TcW17TaS35 (space group Cm, No. 8) / r²SCAN+rVV10 / magnetization M 0.00 μ_B/atom
La4NiAl (space group F-43m), (211) surface / r²SCAN / surface energy per unit area 0.89 J/m^2
SrTeO4 (space group Pbcn, No. 60) / r²SCAN / shear elastic modulus 27 GPa / Young's modulus 73 GPa
Bi2Ru (space group Pnnm, No. 58), (110) slab, slab: large / RPBE / RPBE adsorption energy of H -0.11 eV / RPBE adsorption energy of S -0.74 eV / RPBE adsorption energy difference E_ads(H) − E_ads(S) 0.63 eV
Al6Sc4MgO16 (space group P2/c, No. 13) / r²SCAN / shear elastic modulus 80 GPa / Young's modulus 205 GPa
In3Pt2 (space group P-3m1, No. 164), (0001) slab / r²SCAN / E_vac − E_F 4.14 eV
GaZn7HgLiSe2S8 (space group P2_1, No. 4) / r²SCAN+rVV10 / average volume per atom 20.6 Å3/atom
RuTiBiO6 (space group P312, No. 149) / r²SCAN+rVV10 / ΔE_f -1.97 eV per atom